DFT results

Compound & Symmetry & Method & Minimum optical phonon frequency at q = 0 (r2SCAN, imaginary given as negative) [cm-1] & max. phonon frequency at q = 0 (r2SCAN, without NAC) [cm-1] & ω$_{min}$ at cell-doubling q-points (r2SCAN, negative if imaginary) [cm-1] & r2SCAN most negative phonon frequency (0 if no imaginary modes) [cm-1] & Maximum phonon frequency (r2SCAN) [cm-1] & First moment of the normalized r2SCAN phonon density of states [cm-1] \\
\hline
Ca2AlSbO6 & P21/c & r²SCAN, harmonic & 132 & 782 & 97 & 0 & 791 & 378 \\